Simulation summary

| Compound | Symmetry | Case | Method | Result |
|---|---|---|---|---|
| trigonal Al5CuZr3 | P-3m1, #164 | - | DFT-r2SCAN | volume 17.1 Å³/atom |
| monoclinic BiYO2Cl2 | P2_1/m, #11 | - | DFT-HSE06 | calculated minimum vertical gap between the valence and conduction bands 5.09 eV |
| monoclinic NbO5P | Cc, #9 | - | DFT-r2SCAN | electronic dielectric constant 3.69; frequency of the lowest Γ-point optical mode 89 cm^-1; wavenumber of the highest vibrational mode at the Brillouin zone center with TO–LO splitting 1229 cm^-1; average polar-mode frequency ⟨ω⟩ 299 cm^-1 |
| orthorhombic Na9H4F5 | Pmmn, #59 | - | DD-r²SCANH | offset of the lowest direct gap above the band gap computed with DD-r²SCANH 0.25 eV |
| hexagonal PtNdSb | P6_3mc, #186 | - | DFT-PBEsol | volume 23.4 Å³/atom |
| orthorhombic CoNbP2 | Pnma, #62 | - | DFT-r2SCAN | D_calc 6.58 g cm⁻³; formation energy with respect to competing phases 30 meV/atom; E_coh 5.26 eV per atom; density of states at the Fermi energy 0.47 per eV per atom |
| tetragonal InTlK2Te4 | I-42m, #121 | - | r²SCAN+rVV10 | formation energy -0.77 eV per atom |
| rhombohedral ZnCuCl3 | R-3c, #167 | - | r²SCAN+rVV10 | D_calc 4.09 g cm⁻³; formation energy with respect to competing phases 69 meV/atom; E_coh 2.99 eV per atom |
| rhombohedral Ba4N2BrF | R-3m, #166 | - | r²SCAN+rVV10 | net magnetic moment μ 0.00 μ_B/atom |
| monoclinic TcSiP | Cm, #8 | - | PBEsol, Reuss's bound at 300 K | PBEsol Reuss bulk modulus KR at 300 K 195 GPa |
| cubic ZnPtMg2 | Fm-3m, #225 | - | r²SCAN+rVV10 | solar absorptivity of a planar surface 22 % |
| trigonal Cd2OsC6N6 | P-31m, #162 | - | r²SCAN+rVV10 | lowest optical phonon frequency 72 cm^-1; wavenumber of the highest vibrational mode at the Brillouin zone center with TO–LO splitting 2170 cm^-1; summed width of the hyperbolic frequency windows 148 cm^-1; lowest polar phonon frequency 92 cm^-1 |
| orthorhombic InSb5 | Immm, #71 | - | r²SCAN+rVV10 | net magnetic moment μ 0.00 μ_B/atom |
| hexagonal Rh3ScB2 | P-62m, #189 | spin-restricted | DFT-r2SCAN | D_calc 8.28 g cm⁻³; E_coh 6.17 eV per atom; density of states at the Fermi energy 0.377 per eV per atom |
| hexagonal InTlSeS | P6_3/mmc, #194 | - | r²SCAN+rVV10 | me* 0.42 m_0 |
| anatase TiO2 | - | - | an independent-particle absorption spectrum (r²SCAN, shifted to G0W0's gap) | calculated offset of the absorption edge above Eg 0.34 eV |